Calculated properties

Within r2SCAN, HfPd14Zn (space group P4/mmm, No. 123) is found to have a plasma frequency of 4.20 eV, a rms Fermi velocity of 3.54 ×10⁵ m/s, a resistivity times mean free path of 11.8 ×10⁻¹⁶ Ω m², a lowest plasma frequency of 3.79 eV, a highest plasma frequency of 4.39 eV and a resistivity times mean free path along best axis of 11.1 ×10⁻¹⁶ Ω m².